Computed values

When rock-salt HfC (-1% biaxial strain in the (001) plane) is calculated with PET-OMAD-S (machine-learned potential), the lowest optical phonon at the zone centre (negative if imaginary) is 388.8 cm⁻¹.
We ran PBEsol on NbVC2 (P4/mmm, no. 123) and found that its elastic constant C13 is 125.5 GPa, its elastic constant C33 is 698.0 GPa, its elastic constant C44 is 181.4 GPa, its Poisson's ratio (Hill average) is 0.221, its longitudinal speed of sound in a polycrystal is 9.323 km/s and its transverse speed of sound in a polycrystal is 5.581 km/s.